Within r2SCAN+rVV10, the PdSrO3 (001) surface in No. 61 is found to have a H2O adsorption energy E_ads from the exchange-correlation functional used in this trial of -0.98 eV.
The (11-1) surface of Cs2HgSnS4 in P21/c was studied in r2SCAN+rVV10, where its H2O adsorption energy E_ads from the exchange-correlation functional used in this trial equals -0.69 eV.